Calculated properties

Calculations on HfZrNb2O8 (space group P2) (on the lattice of HfZrTi2O8) with DFT-r2SCAN (remark: doubtful) yield a DOS within ~0.4 eV of EF of 0.489 states/eV per atom.